First-principles data

Ti2SiGe (space group Cmmm), (010) surface, 4.3 Å film / DFT-PBEsol / surface energy per unit area 1.12 J m-2
LiAsSe₂ (space group C2/m), (110) face, 5.4-Å-thick slab / DFT-PBEsol / surface energy per unit area 0.17 J m-2
wurtzite cadmium monosulfide, (101̄0) face, 10.9-Å-thick slab / PET-MAD-S 1.6 (machine-learned potential) / surface energy per unit area 0.41 J m-2
RhPt (space group P4/mmm), (101) surface, 15.8 Å film / MACE-MPA-0 (machine-learned potential) / surface energy per unit area 1.79 J m-2
Cd₅S₃Se₂ (space group R3m), (112̄0) face, 8.4-Å-thick slab / DFT-PBEsol / surface energy per unit area 0.37 J m-2
thallium indium sulfide-III, (112̄0) face, 7.7-Å-thick slab / DFT (LDA) (remark: doubtful: it includes the strain energy of another functional's geometry) / surface energy per unit area 0.53 J m-2
MnVO₄ (space group Cmmm), (100) face, 9.5-Å-thick slab / SevenNet-l3i5 (machine-learned potential) / surface energy per unit area 0.95 J m-2
AlFe2Si (space group Fm-3m), (110) surface, 5.9 Å film / DFT-PBE (remark: doubtful: it includes the strain energy of another functional's geometry) / surface energy per unit area 2.22 J m-2
TiSb2 (space group I4/mcm), (101) surface, 4.3 Å film / DFT (r2SCAN) / surface energy per unit area 0.90 J m-2
WMo₃N₂ (space group Imm2), (100) face, 6.3-Å-thick slab / DFT-PBE / surface energy per unit area 2.05 J m-2
W₃GeSi₅ (space group Fmm2), (010) face, 20.7-Å-thick slab / PW91 (remark: doubtful: it includes the strain energy of another functional's geometry) / surface energy per unit area 2.24 J m-2
wurtzite aluminum monophosphide (space group P6₃mc), (101̄0) face, 13.4-Å-thick slab / r2SCAN+rVV10 / surface energy per unit area 1.04 J m-2
MnP-type palladium monosilicide, (010) face, 10.4-Å-thick slab / DFT-PBEsol / surface energy per unit area 1.60 J m-2
HfTiSi₂ (space group Pmc2₁), (010) face, 5.1-Å-thick slab / DFT-PBE (remark: doubtful: it includes the strain energy of another functional's geometry) / surface energy per unit area 2.40 J m-2
SnSi₂CGe₂ (space group Imm2), (100) face, 3.8-Å-thick slab / PET-OMat-S (machine-learned potential) / surface energy per unit area 0.81 J m-2
ZrTi₃O₈ (space group Cmmm), (100) face, 9.9-Å-thick slab / r2SCAN+rVV10 / surface energy per unit area 1.23 J m-2
Ag2PdO2 (space group Immm), (100) surface, 10.7 Å film / DFT-PBEsol (remark: doubtful: it includes the strain energy of another functional's geometry) / surface energy per unit area 1.34 J m-2
TaNbO₅ (space group P2₁/m), (010) face, 9.6-Å-thick slab / r2SCAN+D3(BJ)-ATM / surface energy per unit area 0.99 J m-2
stishovite (silicon(IV) oxide) (space group P4₂/mnm), (100) face, 12.7-Å-thick slab / non-SCC DFTB (tight binding) / surface energy per unit area 0.88 J m-2 [experimental value: SiO2 (phase not stated): mean surface energy = 0.287 J/m² (surface free energy in vacuo)]
B1 yttrium(III) nitride, (110) face, 3.5-Å-thick slab / DFT (LDA) (remark: doubtful: it includes the strain energy of another functional's geometry) / surface energy per unit area 1.87 J m-2
HfO2 (space group P42/nmc), (100) surface, 9.0 Å film / revPBE (remark: doubtful: it includes the strain energy of another functional's geometry) / surface energy per unit area 1.35 J m-2
Si₃As₃N (space group P6₃/m), (0001) face, 5.7-Å-thick slab / DFT (r2SCAN) / surface energy per unit area 0.40 J m-2
GaAlNAs (space group R3m), (112̄0) face, 5.3-Å-thick slab / PET-OMat-S (machine-learned potential) / surface energy per unit area 0.39 J m-2
HgIn2 (space group I4/mmm), (100) surface, 8.6 Å film / DFT-PBE (remark: doubtful: it includes the strain energy of another functional's geometry) / surface energy per unit area 0.48 J m-2